| compound | space group | theory | remark | result | lab value |
|---|---|---|---|---|---|
| RbCdRhCl6 | P312 | hybrid DFT (HSE06) | - | computed minimum direct band gap 3.68 eV; computed energy gap including spin-orbit interaction 3.62 eV | - |
| SrErInCl6 | #163 | r²SCAN+rVV10 | 4f levels left out | computed minimum direct band gap 3.92 eV | - |
| MgInGaF6 | #149 | hybrid DFT (HSE06) | - | computed minimum direct band gap 5.06 eV; computed energy gap including spin-orbit interaction 4.83 eV | - |
| Tl2InPuBr8 | #10 | hybrid DFT (HSE06) | - | computed minimum direct band gap 2.82 eV | - |
| Mn3Cr2Nb(PO4)6 | #1 | hybrid DFT (HSE06) | - | computed minimum direct band gap 1.51 eV | - |
| C18H32Cl2N2O4 | #2 | r²SCAN+rVV10 | - | computed minimum direct band gap 1.83 eV | - |
| Ag2MnSnS4 | #121 | hybrid DFT (HSE06) | - | computed minimum direct band gap 1.53 eV; computed energy gap including spin-orbit interaction 1.52 eV | Ag2MnSnS4 (monoclinic): band gap 2.0 eV |
| Ba3BN3 | #123 | DFT (r2SCAN) | - | computed minimum direct band gap 0.84 eV | - |
| scandium(III) selenide | #70 | hybrid DFT (HSE06) | - | computed minimum direct band gap 1.47 eV; computed energy gap including spin-orbit interaction 1.30 eV; computed minimum vertical band gap in the presence of SOC 1.31 eV | band gap 2.13 eV |
| Na2NpTiO6 | P4mm | hybrid DFT (HSE06) | - | computed minimum direct band gap 3.47 eV | - |
| Tl2W3MoO12 | #12 | hybrid DFT (HSE06) | - | computed minimum direct band gap 1.31 eV | - |
| C9H7ClO2 | #14 | hybrid DFT (HSE06) | - | computed minimum direct band gap 5.80 eV; computed energy gap including spin-orbit interaction 5.77 eV | - |
| BaGa2As2 | #14 | hybrid DFT (HSE06) | - | computed minimum direct band gap 1.85 eV; computed energy gap including spin-orbit interaction 1.73 eV | - |
| Ca4SnBiH | #63 | r²SCAN+rVV10 | - | computed minimum direct band gap 0.13 eV; computed energy gap including spin-orbit interaction 0.00 eV | - |
| TlAcTa2O7 | #123 | DFT (r2SCAN) | - | computed minimum direct band gap 3.07 eV; computed energy gap including spin-orbit interaction 2.77 eV | - |
| AgHP2O6 | #15 | hybrid DFT (HSE06) | - | computed minimum direct band gap 4.33 eV; computed energy gap including spin-orbit interaction 4.01 eV | - |